HSE06 on r²SCAN geometries gives an O atom (bonded to 2 In and 1 Zn; to 2 In, 1 Ga and 1 Zn without the defect; 3.28 Å from the defect) at interstitial H (charge +1; as a hydroxyl; nearest metals In at 2.6 Å, In at 2.6 Å, Zn at 2.8 Å, In at 2.8 Å and Zn at 3.0 Å) in InGaZnO$_4$ (amorphous, low density, 4.75 g/cm³) (remark: such values missed their lab check; a learned potential made the glass) a nuclear quadrupole coupling constant C_Q of ¹⁷O of 4.67 MHz.